PET-OMat-S (machine-learned potential) predicts that β-ZrSi (Cmcm) (+2.4% uniaxial strain along [010]) has an energy relative to the unstrained cell of 8.722 meV/atom and a uniaxial stress, positive in tension of 6.413 GPa.
vdW-DF3-opt1 gives orthorhombic GaO (gallium monoxide) (Imm2) (+1% [010] uniaxial strain, lateral dimensions fixed) an energy relative to the unstrained cell of 0.125 meV/atom and a uniaxial stress, positive in tension of 0.986 GPa.
r2SCAN+D3(BJ)-ATM gives trigonal V5Mo (P-3m1) (under biaxial strain of +2.4% in the (0001) plane) (remark: doubtful) an energy relative to the unstrained cell of 4.770 meV/atom.
DFT (LDA) predicts that orthorhombic InGaS2Se (Cmc2_1) (-1.5% [010] uniaxial strain) has an energy relative to the unstrained cell of 0.604 meV/atom and a uniaxial stress, positive in tension of -0.606 GPa.
GFN1-xTB (tight binding) gives cubic CoNi3Si8 (Pm-3m) (-2.25% [110] uniaxial strain) an energy relative to the unstrained cell of 1.488 meV/atom and a uniaxial stress, positive in tension of -1.482 GPa.
rMS-RPBEl gives Al2BP2As (P3m1) (-1.5% biaxial strain in the (10-10) plane, other dimensions held) an energy relative to the unstrained cell of 6.594 meV/atom and a mean in-plane stress, positive in tension of -3.850 GPa.
DFT (r2SCAN) gives Mg7Se2Te5 (R3m) (+5.4% shear strain between [11-20] and [0001]) an energy relative to the unstrained cell of 3.558 meV/atom and a shear stress of 0.670 GPa.
MEAM (force field) gives orthorhombic Ti3Co (Immm) ([100]–[001] shear strain: +1.5%) (remark: doubtful: it relaxed to a cell whose proportions differ from the given one's by over 8%) an energy relative to the unstrained cell of 0.762 meV/atom and a shear stress of 1.079 GPa.
rVV10 gives SnO (Pmn21) (+2% biaxial strain in the (001) plane) an energy relative to the unstrained cell of 2.566 meV/atom and a mean in-plane stress, positive in tension of 1.012 GPa.
r2SCAN+D3(BJ) predicts that ZrS3 (P21/m) (-3.6% biaxial strain in the (001) plane) has an energy relative to the unstrained cell of 28.02 meV/atom and a mean in-plane stress, positive in tension of -6.275 GPa.
PET-MAD-S 1.6 (machine-learned potential) predicts that tetragonal Co2HfSi2 (I4/mmm) (under biaxial strain of +3% in the (100) plane) has an energy relative to the unstrained cell of 22.42 meV/atom and a mean in-plane stress, positive in tension of 8.725 GPa.
rVV10 gives PH4Br (P4/nmm) (+3% shear strain between [100] and [001]) an energy relative to the unstrained cell of 0.549 meV/atom and a shear stress of 0.455 GPa.